When an isolated system of one neutral cobalt atom and one neutral tantalum atom (lowest electronic state found, spin-unrestricted) is calculated with scalar-relativistic r²SCAN (remark: spin-contaminated, so the true ground state's may differ), the net number of unpaired spins (1 Å apart) is 2, the net number of unpaired spins (1.1 Å apart) is 2, the net number of unpaired spins (1.2 Å apart) is 0.00 and the net number of unpaired spins (2 Å apart) is 2.